First-principles data

orthorhombic ordered Ba0.125Sr0.125Ca0.75Se (#44); HSE06; energy of mixing from BaCa3Se4 and SrCa3Se4 in the Imma structure 3.784 meV/atom